## OH-covered amorphous HfO2 (6.7 nm⁻²) whose OH was then replaced by Cl at 6.7 nm⁻², recoil ejection of HfCl from the surface, collective outward-normal kick to HfCl, 2 Hf-O and 3 Hf-Cl surface bonds, Hf 2.37 Å below the highest atom, 1.19 nm² cell, 0 K
r2SCAN molecular dynamics results
remark: not checked against measurements; a learned potential made the glass
outward kinetic energy left to the HfCl2O once it has escaped (estimated after a recoil of 15.26 eV): 1.11 eV
outward kinetic energy left to the HfCl2O once it has escaped (estimated after a recoil of 16.57 eV): 2.47 eV
outward kinetic energy left to the HfCl2O once it has escaped (estimated after a recoil of 25.21 eV): 9.12 eV